DFT results

Within ωB97M-V/SMD//B3LYP-D4, the second transition state in the aqueous cleavage of the Si-O bond of Si(OH)3-OSn(OH)3 (a cluster model of a silicate of Sn) by water (helped by H3PO4) (3 further explicit waters, etchant at 1 mol/L, associative path; at this point: H transfer) is found to have a Si-O Wiberg bond order (bond to the leaving group) of 0.66, an intrinsic atomic orbital charge on the central Si of 1.89 e and an intrinsic atomic orbital charge on the leaving O of -0.93 e. An In atom (with a share of the trapped electrons; neighbours O at 2.12, 2.14, 2.20 and 2.63 Å; nearest metal In at 2.69 Å; 2.9 Å from the defect) at interstitial H (charge -1; as a hydroxyl; nearest metals In at 2.4 Å, In at 2.4 Å, In at 2.5 Å, In at 2.9 Å and Ga at 3.0 Å) in amorphous In-Ga-Zn oxide (In:Ga:Zn = 4:1:1) was studied in DFT-r2SCAN (remark: not checked against measurements; a learned potential made the glass; metals trap two of the electrons, and in HSE06 such forms are almost never as stable as charge +1; includes a lasting rearrangement of the glass; without the cell's charged background, about 0.2 eV higher per unit of positive charge; with the core hole its sign may differ), where its initial-state In 1s binding-energy shift (relative to its element's mean in the defect-free film) equals 0.70 eV and its initial-state In 1s binding-energy shift (relative to the same atom without the defect) equals 0.36 eV. Within HSE06 on r2SCAN geometries, an In atom (with a share of the trapped electrons; neighbours O at 2.05, 2.07 and 2.29 Å; nearest metal In at 2.87 Å; 1.62 Å from the defect) at an O vacancy (charge 0; the missing O was bonded to 4 In; nearest metals In at 1.6 Å, In at 1.8 Å, In at 2.2 Å, In at 2.5 Å and In at 3.6 Å) in In2O3 in the amorphous state (remark: such values missed their lab check, which had only other elements; a learned potential made the glass) is found to have a quadrupole coupling C_Q of ¹¹⁵In of -406 MHz and a field-gradient asymmetry η of 0.82. Within ωB97X-D3(BJ), the pre-reactive complex in the gas-phase reaction of MoO2Br2 with SiH(OSiH3)3 to give MoH(O)2Br and SiBr(OSiH3)3 (singlet; second reactant: a molecular model of a hydride; surface modeled: silica) is found to have an entropy at 298 K and 1 bar relative to the separated reactants of -200.5 J/(mol K), a Mo-O distance (additional bond between the two reactants) of 2.43 Å, a Mo-O Mayer bond order (additional bond between the two reactants) of 0.17 and a total Hirshfeld charge on the first reactant's atoms of 0.04 e. Within r2SCAN ΔSCF, an O atom (of a hydroxyl; neighbours Ga at 1.97 Å (which has 6 O), In at 2.21 Å (5 O), In at 2.63 Å (5 O); H at 0.992 Å; 0.99 Å from the defect) at interstitial H (charge -1; as a hydroxyl; nearest metals Ga at 2.4 Å, Ga at 2.4 Å, In at 2.5 Å, In at 2.6 Å and Ga at 3.0 Å) in a-InGaO (In:Ga = 1:5) (remark: a learned potential made the glass; metals trap two of the electrons, and in HSE06 such forms are almost never as stable as charge +1; without the cell's charged background, about 0.2 eV higher per unit of positive charge) is found to have a core-level O 1s binding-energy shift (relative to its element's mean in the defect-free film) of 0.22 eV. the reaction Ru(cymene)(chd)* → Ru(cyclo[CH2CHCHCHCHCH])(cymene)* + H* on Ru(0001) precovered with 3.8 NH per nm² (1.59 nm² cell, chd: 1,3-cyclohexadiene, cymene: p-cymene) was studied in RPBE//rev-vdW-DF2 (remark: any barrier to entering the layer is left out), where its energy of the transition state relative to the gas-phase reactant equals 2.17 eV. tetragonal (P42/nmc) Hf0.5Zr0.5O2 with Ti on 6.25% of the cation sites (clamped to the polar phase's (111) plane at -2% biaxial strain, in its own lowest orientation, one quasi-random Hf15Zr15Ti2O64 cell) was studied in DFT-r2SCAN (remark: not checked against measurements; the tetragonal cell is distorted, and is tetragonal only on average), where its shortest edge of the pseudocubic cell equals 5.093 Å, its middle edge of the pseudocubic cell equals 5.115 Å and its longest edge of the pseudocubic cell equals 5.276 Å. Within DFT-HSE06, an O vacancy near the interface of orthorhombic Hf0.5Zr0.5O2(100) on amorphous Al2O3 (0.0 Å into the amorphous Al2O3 from interface 1, at a site bonded to 2 Al + 1 Hf + 1 Zr) (remark: one site in one model; one charge is only metastable; the glass itself may hold the carrier; this method missed its lab check) is found to have a transition level above valence band of orthorhombic Hf0.5Zr0.5O2 (-1/-2) of 5.73 eV, a transition level below conduction band of orthorhombic Hf0.5Zr0.5O2 (-1/-2) of -0.17 eV, a transition level above valence band of amorphous Al2O3 (-1/-2) of 5.40 eV and a transition level below conduction band of amorphous Al2O3 (-1/-2) of 0.04 eV. heavily doped InGaZnO4 (R3m) in which 3.1×10²¹ tantalum atoms per cm³ replace 25% of the gallium atoms (crystal with separate Ga and Zn layers, neutral dopants in a periodic supercell, undoped r2SCAN lattice parameters, without SOC) was studied in HSE06 on r2SCAN geometries (remark: not checked against measurements; dopant states pin the Fermi level, so the carrier count is an estimate), where its mean energy of the second-lowest majority-spin Ta d level in the conduction band (above the valence band edge) equals 5.21 eV, its bottom of the second-lowest majority-spin Ta d level in the conduction band (above the valence band edge) equals 5.11 eV, its top of the second-lowest majority-spin Ta d level in the conduction band (above the valence band edge) equals 5.25 eV, its filling of the second-lowest majority-spin Ta d level in the conduction band equals 2 % and its share on Ta of the second-lowest majority-spin Ta d level in the conduction band equals 75 %. Within LAK on r2SCAN geometries, Si3Ge (P-4m2) with Bi on 2.08% of the Si sites (7.5×10²⁰ cm⁻³) (ordered alloy, periodic array of neutral dopants, site beside 2 Si and 2 Ge, at the undoped r2SCAN lattice, site symmetry mm2, no spin-orbit coupling) (remark: not checked against measurements; another form is close in energy, and other methods may prefer it) is found to have a dopant scattering potential for electrons (rms matrix element times cell volume, between states 0.57 Å⁻¹ apart and 0.21 eV from the band edge) of 55 eV Å³. Within optB88-vdW//rev-vdW-DF2, cyclo[CH(SiH3)CHCHCHCH] adsorbed on Si-terminated PtSi(011) (axes b < a < c) (remark: the same calculation in rev-vdW-DF2 missed its lab check on binding energies) is found to have a harmonic free energy of adsorption at 10 Pa (200 °C) of -0.60 eV, a harmonic free energy of adsorption at 10 Pa (300 °C) of -0.31 eV and a harmonic free energy of adsorption at 10 Pa (400 °C) of -0.02 eV. Within HSE06 at r2SCAN's lattice, H_i in cubic Y2O3 (space group Ia-3, #206) (C1 geometry, q = +1) is found to have a bond length H-O (at the defect) of 0.985 Å and a distance H···O (to the nearest acceptor that the defect's H faces) of 1.891 Å. Within r2SCAN+rVV10 on rescaled rev-vdW-DF2 geometries, a layer of atomic F on the Si-terminated IrSi(011) surface (axes b < a < c, 10.2 F atoms/nm²) (remark: the same calculation in rev-vdW-DF2 missed its lab check on pure metals; metastable, as a structure with another adatom moved lies lower) is found to have a mean adsorption energy per F atom (F taken from gaseous HF minus ½ H2, negative if exothermic) of -1.05 eV. Within rev-vdW-DF2, an ordered monolayer of the carboxylic acid C7H5F9O2 (R-COOH → RCOO* + ½ H2, R = 1H,1H,2H,2H-perfluorohexyl) on bare Cu(111) substrate (coverage 3.64 molecules nm⁻², 2 per surface cell) is found to have a number of gauche bonds in the tails of 0 per cell, a mean number of bonds to the surface of 2 per molecule and a mean bond length from the molecule's O to the surface's Cu of 1.99 Å. the aqueous cleavage of the Si-N bond of Si(NHSiH3)2F-NHSiH3 (a cluster model of silicon nitride) by HF with HCl (3 further explicit waters, etchant at 1 mol/L, its parts already together, associative path) was studied in ωB97M-V/C-PCM//B3LYP-D4 (remark: this method missed its lab check; the change with temperature is unreliable; ωB97M-V's Si-N barriers are far below those from measured etch rates), where its log10 of the Eyring rate per bond in s⁻¹ (80 °C, 1 mol/L of preassociated etchant) equals 6.7. a 3-atom Mo cluster on hydroxylated α-Al2O3(0001), with 15.3 bridging OH per nm² (lowest form found, unreacted with the surface) was studied in DFT-PBEsol (remark: the same calculation in r2SCAN+rVV10 missed its lab check; rests on an intact structure that is metastable against reacting with the surface), where its binding energy per atom against isolated adatoms (positive if bound) equals 2.76 eV and its energy to detach one atom as an isolated adatom equals 3.31 eV. Within LC-ωPBE-D3(BJ)/SMD//B3LYP-D4, HF-induced splitting of SiH(GeH3)(OH)-GeH3 (SiGe model cluster) at its Si–Ge bond under aqueous conditions (3 additional explicit water molecules, 1 M etchant, associative mechanism) (remark: this method missed its lab check; in ωB97M-V/SMD it lies below a neighboring minimum, so is no barrier from that side) is found to have a Gibbs energy of the third transition state relative to the separated reactants (2 H transfers, 25 °C) of 66.4 kJ/mol. CrB-type TaB was studied in RPBE + Boltzmann transport (remark: the same calculation in r2SCAN missed its lab check), where its phonon-limited resistivity at 373 K (along a) equals 16.8 μΩ cm, its phonon-limited resistivity at 373 K (along b) equals 11.7 μΩ cm, its phonon-limited resistivity at 373 K (along c) equals 11.2 μΩ cm and its phonon-limited resistivity at 373 K (averaged over directions) equals 12.8 μΩ cm. Within r2SCAN+rVV10, Ca-doped wurtzite ZnO with Ca on 8.33% of cation sites ((0001)-oriented film at -3% biaxial strain, single Zn44Ca4O48 special quasirandom structure) (remark: not checked against measurements) is found to have an electromechanical coupling kt² of 5.0 %. Within DFT-HSE06, Cr on Si's site in 4H-SiC (space group P63mc) (on the 2b site with 4 C neighbours at a mean 1.89 Å, with the pure elements as reservoirs) (remark: a hybrid suits this metal reservoir poorly; not checked against measurements) is found to have a formation energy with Fermi level in mid gap of 2.69 eV, a most stable charge with Fermi level in mid gap of 0.00 e, a formation energy with Fermi level at valence band top (charge +1) of 2.63 eV, a formation energy with Fermi level at valence band top (charge 0) of 2.69 eV, a formation energy with Fermi level at valence band top (charge -1) of 5.05 eV and a formation energy with Fermi level at valence band top (charge -2) of 8.10 eV. The reaction HfCl4 → HfCl3* + Cl* at a full inhibitor layer of acetylacetone (enol) (bound by Hacac → C5H7O2* + ½ H2; 3.4 per nm²) on clean TiN (100) facet (in-plane cell area 1.78 nm²) was studied in rev-vdW-DF2//r2SCAN+rVV10 (remark: not checked against measurements), where its reaction energy (from the separated reactants to the adsorbed products) equals 0.38 eV. gaseous Ru(chd)(CO)2 (name: dicarbonyl(1,3-cyclohexadiene)ruthenium) was studied in binary-encounter-Bethe (BEB) theory on Hartree-Fock orbitals with an ωB97M-V threshold (remark: not checked against measurements; Hartree-Fock's electronic state may differ from DFT's), where its electron-impact ionization rate coefficient (Maxwellian electrons, kT = 2 eV) equals 8.2e-16 m³/s, its electron-impact ionization rate coefficient (Maxwellian electrons, kT = 3 eV) equals 5.4e-15 m³/s, its electron-impact ionization rate coefficient (Maxwellian electrons, kT = 5 eV) equals 3.2e-14 m³/s and its electron-impact ionization rate coefficient (Maxwellian electrons, kT = 10 eV) equals 1.6e-13 m³/s. Within LAK on r2SCAN geometries, an O atom (bonded to 1 In, 1 Ga and 1 Zn; 3.62 Å from the defect) at an O vacancy (charge +2; the missing O was bonded to 1 In and 2 Ga; nearest metals Ga at 2.6 Å, In at 2.7 Å, Ga at 3.1 Å, Ga at 3.3 Å and Zn at 3.4 Å) in a-In–Ga–Zn–O with cation ratio In:Ga:Zn = 1:4:1 (remark: such values missed their lab check; a learned potential made the glass; includes a lasting rearrangement of the glass) is found to have a quadrupole coupling C_Q of ¹⁷O of 4.40 MHz. Within r2SCAN+rVV10//rev-vdW-DF2, H atom transfer from adsorbed SiH3OH to the Si-terminated (112) surface of tetragonal WSi2, leaving SiH2OH* (remark: not checked against measurements) is found to have a reaction energy (each species adsorbed separately) of -1.20 eV. Within LDA on r2SCAN+rVV10 geometries, a vacancy of O at the 180° domain wall on (100) in polar orthorhombic (Pca21) HfO2 (with the tetragonal pattern reversed and the polar layers in register, charge +2, defect at (0.25, 0.75, 0.25) of the non-polar parent's cell, 3-fold O site, one defect per 51 Å² of wall) (remark: not checked against measurements; the wall slides freely from some places; the wall is held partway through a step, so it depends on the defects' spacing; uncorrected for its images' field, which can attract the wall) is found to have a binding energy to the wall (positive if they attract) of 1.071 eV. The reaction Si-CH3 + H2O → Si-OH + CH4 of one molecule with one Si-CH3 bond in organosilica glass (SiCOH) with Si:CH3 = 3:1 (model composition Si30C10O55H30) (minimum encountered when sampling such bonds) was studied in PBE0-D3(BJ) on r2SCAN+rVV10 geometries (remark: barely checked against measurements; the glass is a bond-switching model; probably about 0.2 eV too low, to judge by coupled cluster on molecules), where its transition-state energy (relative to the free gas and the empty glass) equals 1.54 eV. tetragonal (P42/nmc) Hf0.5Zr0.5O2 with Mg on 3.12% of the cation sites and compensating vacancies on 1.56% of the O sites (clamped to the polar phase's (001) plane at -3% biaxial strain, in its own lowest orientation, one quasi-random Zr16Hf15MgO63 cell) was studied in DFT (LDA) (remark: not checked against measurements), where its shortest edge of the pseudocubic cell equals 4.846 Å, its middle edge of the pseudocubic cell equals 5.032 Å and its longest edge of the pseudocubic cell equals 5.137 Å. The etch step F2(g) → F (on a further Si and a further Si) + F (on the site's own Si), with the surface's Si-Si parted (the first reaction of F2 near the Si-Si dimer bond of (*Ge)(*Si)(*SiH)SiH; Ge in place of one of the site's Si neighbours) on (2×1)-reconstructed Si(100) carrying one H on every dimer atom (1.18 nm² slab cell) was studied in r2SCAN+rVV10, where its zero-point correction to the adsorption energy before reaction equals -0.02 eV and its zero-point correction to the reaction energy (from the separated reactants to the product) equals 0.05 eV. Within DFT-r2SCAN, Sc-doped wurtzite GaN with Sc on 8.33% of cation sites ((0001)-oriented film at -3% biaxial strain, single Ga44Sc4N48 special quasirandom structure) (remark: not checked against measurements) is found to have a longitudinal sound speed along c at open circuit of 8.31 km/s. a TiO2/ZrO2 superlattice (anatase structure, (100) orientation) (2 and 1 cation planes in turn, stress-free, space group C2/m, the ideal anatase cell's axes) was studied in PBEsol on r2SCAN+rVV10 geometries (remark: not checked against measurements), where its mean Born effective charge of Ti along a equals 6.24 e, its mean Born effective charge of Ti along b equals 6.28 e, its mean Born effective charge of Ti along c equals 5.67 e, its mean Born effective charge of Zr along a equals 6.19 e, its mean Born effective charge of Zr along b equals 5.62 e and its mean Born effective charge of Zr along c equals 5.23 e. An O atom (bonded to 2 Ga and 2 Zn at 1.99 to 2.05 Å) in amorphous In-Ga-Zn oxide (In:Ga:Zn = 1:3:6) (defect-free, quenched sample 4) was studied in DFT-r2SCAN (remark: such values missed their lab check; a learned potential made the glass), where its quadrupole coupling C_Q of ¹⁷O equals 3.59 MHz and its field-gradient asymmetry η equals 0.49. An O atom (bonded to 3 In and 1 Zn at 1.93 to 2.21 Å) in amorphous In-Ga-Zn oxide (In:Ga:Zn = 5:1:3) (defect-free, quenched sample 1) was studied in DFT-r2SCAN (remark: such values missed their lab check; a learned potential made the glass), where its quadrupole coupling C_Q of ¹⁷O equals 2.97 MHz and its field-gradient asymmetry η equals 0.77.